Computed values

| Compound | Space group | Case | Method | Formation energy per atom [eV atom⁻¹] | expt. |
|---|---|---|---|---|---|
| triclinic SrRhF7 | P-1 | - | r2SCAN | -2.49 | - |
| hexagonal DyAuSi | P6_3mc | - | r2SCAN | -0.91 | - |
| monoclinic MnVO4 | P2_1/m | - | PBE | -2.04 | - |
| orthorhombic Lu3(PO4)F6 | C222 | - | r²SCAN+rVV10 | -3.83 | - |
| GaTeBr | Pnnm | - | r²SCAN+rVV10 | -0.67 | - |
| orthorhombic CeRu2B2 | Fddd | - | r2SCAN | -0.60 | - |
| trigonal CaGe(BO3)2 | P-31c | - | r2SCAN | -2.59 | - |
| cubic Ba3MoO6 | Fm-3m | - | PBE | -2.47 | - |
| orthorhombic Cs2NiO2 | Immm | non-spin-polarized | r²SCAN+rVV10 | -1.12 | - |
| rhombohedral NaScSe2 | R-3m | - | HSE06 | -1.79 | - |
| YGeTe | P4/nmm | - | PBE | -0.92 | - |
| Tl2ZrF6 | Fm-3m | - | r²SCAN+rVV10 | -3.09 | - |
| tetragonal Tl2Ag2HfSe4 | P4_2/nnm | - | r²SCAN+rVV10 | -0.68 | - |
| Ga5Al4As5Te6 | C2 | - | r2SCAN | -0.48 | - |
| Nb4C3 | R-3m | - | r2SCAN | -0.65 | - |
| rhombohedral K3Cu3FeF12 | R-3 | - | r2SCAN | -2.42 | - |
| hexagonal YPt3Si2 | P6/mmm | - | r2SCAN | -0.92 | - |
| cubic Mn3Cr2Si3O12 | Ia-3d | - | r²SCAN+U | -2.63 | - |
| monoclinic Tl3ErBr6 | C2 | - | r²SCAN+rVV10 | -1.40 | - |
| tetragonal Cs2VF6 | I4/mmm | - | r2SCAN | -3.25 | - |
| hexagonal KZnSb | P-6m2 | - | HSEsol | -0.46 | - |
| tetragonal Ce2Ti2Sn2N | I4/mmm | - | PBE | -0.85 | - |
| HgPtSe3 | R-3 | - | r²SCAN+rVV10 | -0.31 | - |
| hexagonal CaCO3 (calcium carbonate) | P-62c | - | HSE06 | -2.32 | CaCO3 (phase not stated): formation enthalpy = -1207.1 kJ/mol (298 K, polymorph not named, listed separately from calcite) |